DFT (LDA) predicts that a 2D sheet of boron nitride (BN) (space group Fmm2) (1 layer thick) has an IP of 6.12 eV.

BLYP predicts that Ti3Ta2Ru5 (space group P2/m) has an E_form of -0.62 eV atom⁻¹.